tetragonal LaMgCuGa2 intermetallic in I-4m2, No. 119 | r2SCAN | density of electronic states at ε_F 0.42 per eV per atom
monoclinic SrZn3Sn2 intermetallic in C2/m, No. 12 | r2SCAN | average partial charge on strontium by Bader partitioning 1.39 e | average partial charge on zinc by Bader partitioning -0.05 e | average partial charge on tin by Bader partitioning -0.62 e
rhombohedral TlAc(SeO3)2 in R-3, No. 148 | r2SCAN shifted to the HSE06 gap | photon energy hν at the 1 per micron onset of direct absorption 5.18 eV | calculated offset of the absorption onset above the band gap 0.30 eV | photon energy hν at the 10 per micron onset of direct absorption 5.32 eV | direct absorption coefficient at 589 nm 0.00 per μm | ideal solar cell efficiency η (thickness L = 0.5 μm, direct absorption) 0.0 %
tetragonal LaNi2Ga2 intermetallic in P4/nmm, No. 129 | r2SCAN | electric field gradient V_zz at La 1.48 ×10²¹ V/m² | EFG asymmetry parameter η at the La site 0.00 | absolute value of the nuclear quadrupole coupling constant of lanthanum 7.37 MHz | highest zero-field quadrupole resonance frequency of the La nuclei 1.58 MHz